Computed values

Crystal; Symmetry; System; Functional; Result
Ag2Ti2HfS6; P-31m; neutral S vacancy, 33-atom cell; SCAN+rVV10; density of states within about 0.4 eV of the Fermi level 0.537 states/eV per atom
Au2CuSn; R3m; Pt dopant on an Au site (Pt_Au) (10-fold site), 1-in-16 replacement; r2SCAN+SOC; density of states within about 0.4 eV of the Fermi level 0.339 states/eV per atom
GdAl2Si2; P-3m1; -; HSE06; "density of states within about 0.4 eV of the Fermi level 0.266 states/eV per atom; spin polarisation near the Fermi level 9.43 %; largest spin moment on one atom 7.145 μB"
CaScAu4Al2; R-3m; -; r2SCAN; density of states within about 0.4 eV of the Fermi level 0.379 states/eV per atom